First-principles data

crystal	space group	case	method	remark	result
β-Si3N4(0001) with 6.0 NH2/nm² and 6.0 NH/nm²	-	band of the antisymmetric Hf-N stretch of NH2 bonded to Hf (2 modes per cell) at the reacting site before the step N-H* + N-Hf(NH2)3* → (N)2Hf(NH2)2* + NH3 (earlier: HfCl4 binds at N-H and loses Cl as HCl, then NH3 replaces the grafted group's Cl with NH2, releasing HCl (three times)), 1.5 nm² supercell	r2SCAN+rVV10	less sure, as it couples to atoms that were held	participation of the named motion in the band 64 %
amorphous In-Ga-Zn oxide (In:Ga:Zn = 2:1:3)	-	O atom (bonded to 2 In and 2 Zn; 2.65 Å from the defect) at an O vacancy (charge +2; the missing O was bonded to 2 Ga and 2 Zn; nearest metals Ga at 2.1 Å, Zn at 2.2 Å, Zn at 2.4 Å, Ga at 2.4 Å and Zn at 3.2 Å)	r2SCAN	not checked against measurements; a learned potential made the glass; without the cell's charged background, about 0.2 eV higher per unit of positive charge; with the core hole its sign may differ	O 1s binding energy shift in the initial-state approximation, relative to the O mean in the pristine film 0.31 eV; O 1s BE shift (initial state only, same atom, defective minus pristine) 0.43 eV
H_i in a-In-Mg-Zn-O (In:Mg:Zn = 3:1:2)	-	-	DD-PBE0	a learned potential made the glass; leaves out levels buried in the valence band	σ(occupied KS H level) over sites, q = -1 0.13 eV
bare Cu2O(111) surface	-	surface O atom (bonded to 3 Cu, and to Al of the adsorbate; 0.4 Å below the adsorbate-free surface's top heavy atom) beside reacted AlMe2Cl (split into CH3AlCl (on Cu and O) and CH3O (with O from the slab, with no bond to the surface)), adsorbed at an areal density of 0.81/nm²	r2SCAN on r2SCAN+rVV10 geometries	another termination may be more stable; the surface is metastable, as it has a lower form; other products may be lower	ground-state Bader charge of O -1.34 e; net Bader charge of the core-ionized oxygen atom, core-hole charge included -0.86 e
amorphous indium gallium zinc oxide with an atomic ratio of In:Ga:Zn = 1:4:1	-	O atom (bonded to 1 In and 3 Ga; 3.75 Å from the defect) at interstitial H (charge -1; as a hydroxyl; nearest metals Ga at 2.4 Å, Ga at 2.7 Å, In at 2.8 Å, In at 3.0 Å and Ga at 3.1 Å)	r2SCAN	such values missed their lab check; a learned potential made the glass; metals trap two of the electrons, and in HSE06 such forms are almost never as stable as charge +1	oxygen-17 quadrupolar coupling C_Q 3.44 MHz; asymmetry parameter of the nuclear quadrupole interaction 0.77
clean Ru(0001)	-	band of the umbrella of CH3 bonded to N (one mode per cell) at the reacting site after the step NMe2* → NMe* + CH3* (earlier: NMe2 is adsorbed alone), 1.0 nm² supercell	rev-vdW-DF2	such values missed their lab check in r2SCAN+rVV10; the product may have lower forms	harmonic vibrational wavenumber ν̃ 1367 cm^-1
low-cristobalite SiO2(101) (single-silanol coverage: 4.9 nm⁻²)	-	band of the Si-O stretch of O bonded to Hf and Si (mixed with the Hf-O stretch of O bonded to Hf and Si; one mode per cell) at the reacting site before the step O-Hf(OMe)3* → O-HfH(OMe)2* + H2C=O (earlier: Hf(OMe)4 monomer binds at O-H and loses OMe as MeOH), 1.6 nm² supercell	rev-vdW-DF2	not checked against measurements	out-of-plane IR intensity per cell 450 km/mol
amorphous In-Ga mixed oxide with a molar In-to-Ga ratio of 1:2	-	O atom (of those within 4 Å) whose 1s level changes most at an O vacancy (charge +2)	LAK ΔSCF on r2SCAN geometries	not checked against measurements; a learned potential made the glass; some sites include a lasting rearrangement of the glass	O 1s binding energy shift scatter (1σ, 37 sites) 0.43 eV
GaN capped with Si3N4 on its polar surfaces	-	N atom (bonded to 2 Si at 1.73 to 1.77 Å and 1 Ga at 1.92 Å; 2.5 Å from the defect's centre; 1.2 Å into the amorphous Si3N4 from the interface at the Ga face (0001) of GaN) at an N vacancy (charge -1; 3.4 Å into the amorphous Si3N4 from the interface at the Ga face (0001) of GaN) in a stack	PBEsol ΔSCF on HSE06 geometries	atoms' shifts narrowly missed their lab check; one small model of the interface	XPS binding-energy shift of N 1s from the same atom's defect-free value -0.33 eV; N 1s ΔBE, initial-state part (with defect minus without, same atom) -0.11 eV; final-state component of the N 1s CLS vs. the same atom in the defect-free cell -0.22 eV
clean m-HfO2(001)	-	F atom (bonded to 2 Hf of the surface; F-surface Hf 2.05 to 2.19 Å) of reacted ClF3 (split into ClF (on O) and 2 × F (on Hf)), adsorbed at an areal density of 0.95/nm²	PBEsol ΔSCF on r2SCAN+rVV10 geometries	its lab check passed, but had no case like this; the surface is metastable, as it has a lower form; other products may be lower	EB(F 1s) (adsorbate-free surface E_vac = 0, calibrated to one experimental line) 691.16 eV
hydroxyl-covered β-Ga2O3(010) slab with 5.8 terminal and 5.8 bridging OH per nm² of surface	-	N atom (in C6H18N3Ti; bonded to 2 C and Ti, and to Ga of the surface) of the adsorbed product of the step O-H* + Ti(NMe2)4 → O-Ti(NMe2)3* + HNMe2, adsorbed at an areal density of 0.73/nm²	HSE06 ΔSCF on r2SCAN+rVV10 geometries	its lab check passed, but had no case like this; the product may have lower forms	EB(N 1s) (adsorbate-free surface E_vac = 0, calibrated to one experimental line) 402.91 eV
hexagonal MoP	P-6m2, hexagonal	Cr diffusing by the vacancy mechanism, Mo-substitutional, in a pair with V_Mo, rich limits at Δμi = 0 or zero vacancy formation energy, whichever is reached first, without other compounds	RPBE on r2SCAN geometries	the same calculation in r2SCAN missed its lab check; diffusion in real samples may be far faster	activation energy of diffusion with equilibrium vacancies, Mo-rich 5.84 eV; activation energy of diffusion with equilibrium vacancies, P-rich 4.58 eV